WPtMo2S8 (P-6m2, hexagonal) by r²SCAN+D3(BJ) → lowest optical phonon at the zone centre (negative if imaginary) 16.72 cm⁻¹
ordered Ga0.75Al0.25As0.75Sb0.25 (Amm2, orthorhombic) by GFN1-xTB (tight binding) → lowest optical phonon at the zone centre (negative if imaginary) 23.42 cm⁻¹
atokite (Pd3Sn) by r2SCAN meta-GGA → lowest optical phonon at the zone centre (negative if imaginary) 105.1 cm⁻¹
CdB2ZrS3O3 (P1, triclinic) by HISS → lowest optical phonon at the zone centre (negative if imaginary) 69.02 cm⁻¹